First-principles data

r²SCAN gives a (0001)-oriented surface of ZrTiTaWN5 (No. 160) a surface energy of 1.19 J/m².
HSE06 predicts that Na3FeCrV3O12 (No. 206) has a calculated band gap of 3.11 eV.
r²SCAN predicts that a (1 1 1)-oriented surface of NiCu6Ge (No. 123) (non-spin-polarized) has a surface energy of 1.53 J/m².
r²SCAN gives Fe15Pd44Be (No. 83) a bulk modulus of 186 GPa.
r2SCAN+rVV10 gives CsBiHf2S6 (No. 62) a calculated band gap of 1.47 eV.
r2SCAN+rVV10 gives Sr2SF2 (No. 139) a density of 4.25 g/cm³, an energy above competing phases of 74 meV/atom and a cohesive energy of 5.24 eV/atom.
r²SCAN predicts that a (1 1 0)-oriented surface of iron monoaluminide (No. 123) has a work function of 4.52 eV.
r²SCAN predicts that Ca2WO5 (No. 14) has a shear modulus of 63 GPa and a Young's modulus of 161 GPa.